{"formula": "SiO2 (nitrided) on SiC (4H polytype, polar planes)", "case": "Si dangling bond (backed by three C) (charge +1; 1.1 Å into the 4H-SiC from the interface at the Si face (0001) of 4H-SiC; nearest its centre are Si at 0.0 Å, C at 1.8 Å and C at 1.8 Å) in a stack", "xc": "PBEsol on HSE06 geometries", "remark": "atoms' shifts narrowly missed their lab check; one small model of the interface", "initial-state Si 2p BE with the defect minus that without it, for one atom 3.2 Å from the defect center [eV]": 0.51, "defect-induced ΔE_B(C 1s) (initial state, averaged over 3 atoms 3.3 Å from the defect center) [eV]": 0.51, "initial-state N 1s BE with the defect minus that without it, for one atom 3.5 Å from the defect center [eV]": 0.48}